Sr2PbO4-type manganese orthogermanate(010) surface (9.3 Å thick layer) was studied in HSE06 (remark: not the ground state), where its electron affinity equals 3.21 eV.
A neutral Fe vacancy defect (Vac_Fe) (next to 6 Co and 6 Ni) in Fe2Co2PtNi3 (Pmm2) (32-atom supercell) was studied in r2SCAN+rVV10, where its density of states within about 0.4 eV of the Fermi level equals 0.628 states/eV per atom, its spin polarisation near the Fermi level equals -58.57 %, its net spin moment of the cell equals 46.46 μB and its largest spin moment on one atom equals 3.263 μB.
MnRuNiGa(110) surface (F-43m) (8.3 Å thick layer) was studied in PBEsol+DMFT, where its largest lasting moment of a d shell in the paramagnet equals 3.832 μB and its largest instantaneous moment of a d shell equals 3.949 μB.
Within PBEsol, RhAg2F8(100) surface (C2/m) (4.8 Å thick layer) is found to have a net magnetic moment of 0.18 μB/atom.
Within r2SCAN+SOC, ZrRh3Ge2 (P6_3/mmc) is found to have a calculated band gap of 0.00 eV.
Within r2SCAN, Pt substituting for Cr (site 2 of 3) in Cr2Se3 (P-31c) (1 in 16) is found to have a density of states within about 0.4 eV of the Fermi level of 0.199 states/eV per atom, a spin polarisation near the Fermi level of 56.98 %, a net spin moment of the cell of 45.97 μB and a largest spin moment on one atom of 3.185 μB.
Within WC, CoAg3Al4 (C222) is found to have a density of states within about 0.4 eV of the Fermi level of 0.383 states/eV per atom.
The (110) surface of TaMnRuGa (F-43m) (4.3 Å film) was studied in PET-OMat-S (machine-learned potential), where its surface energy equals 1.98 J/m2.